First-principles data

formula	space group	system	method	remark	result	measured
monoclinic HfPd2Au6	C2/m	-	TM	doubtful: it includes the strain energy of another functional's geometry	formation energy per atom -0.3 eV atom⁻¹	-
GeS2	Pc	Pb substituting for Ge (site 1 of 6), 1 in 12	HSE06	-	calculated max. energy gap near E_F 2.445 eV; calculated electronic gap between occupied and empty levels 2.445 eV	undoped GeS2 (phase not stated): band gap = 3.4 eV
orthorhombic AuAg4Al(010) surface	Cmmm	film thickness 6.3 Å	r2SCAN	-	calculated energy gap 0.0 eV	-
tetragonal PtAu4Ag4(001) surface	I4/mmm	film thickness 6.2 Å	r2SCAN	-	mean nearest-neighbor separation 2.833 Å; film thickness (nucleus to nucleus) 4.143 Å; smallest interatomic separation 2.804 Å	-
monoclinic YLuGe2O7	C2	-	MACE-MPA-0 (machine-learned potential)	-	Voigt–Reuss–Hill shear modulus 46.47 GPa; VRH Young's modulus 124.2 GPa; highest Γ-point phonon frequency of the simulation cell 851.3 cm^-1; alloy formation enthalpy from the C2/m parent compounds Lu2Ge2O7 and Y2Ge2O7 -3.327 meV atom⁻¹; Voigt-Reuss-Hill Poisson ratio ν_VRH 0.336; speed of sound (longitudinal, polycrystalline) 5.799 km/s	-
tetragonal CaZrIr4Si4	P4/mmm	-	rev-vdW-DF2	-	DOS within ~0.4 eV of E_F 0.311 states/eV per atom	-
tetragonal Ir2CuO6(100) surface	P4_2/mnm	film thickness 6.7 Å	r2SCAN	-	surface energy per unit area 1.7 J m-2	-
rhombohedral Na2LiTlCl6	R3	neutral thallium monovacancy, supercell size: 40 atoms	PBEsol	-	calculated electronic gap between occupied and empty levels 0.936 eV	-
orthorhombic Ti2MnPd3Cd2	Fmmm	-	r2SCAN	doubtful	net spin moment 0.1 μ_B/atom	-
orthorhombic Sc5BiSe4(100) surface	Immm	film thickness 7.8 Å	HSEsol	doubtful: it includes the strain energy of another functional's geometry	surface energy per unit area 0.9 J m-2	-
orthorhombic Cd2SnO4	-	germanium at the cadmium position, 1 in every 8 substituted	r2SCAN	-	unit cell dimension a 5.693 Å; unit-cell parameter b 9.810 Å; lattice parameter c 3.205 Å; average distance from the impurity site to the 6 nearest atoms 2.415 Å; change in average atomic volume 0.769 %	-
Ta2Nb3C2N3	P3m1	P substituting for C (next to 6 Ta), 1 in 8	HSE06	-	energy of substitution 0.5 eV	-
monoclinic BaCuCrTe3(010) surface	P2_1/m	film thickness 4.2 Å	optB88-vdW	-	electron affinity 4.3 eV	-
monoclinic MnPd5	C2/m	-	r2SCAN	not the ground state	DOS within ~0.4 eV of E_F 0.976 states/eV per atom; spin polarisation in the vicinity of the Fermi level -8.62 %; Voigt–Reuss–Hill shear modulus 57.32 GPa; VRH Young's modulus 154.5 GPa; maximum site-projected spin moment 4.323 μB; Voigt-Reuss-Hill Poisson ratio ν_VRH 0.347	-
Na2AgCl3	I4/mmm	(110) surface, 11.1 Å film	N12-SX	-	ionization energy 6.1 eV	-
ScMo5	Cmmm	(100) surface, 11.1 Å film	PBEsol	-	surface energy per unit area 2.6 J m-2	-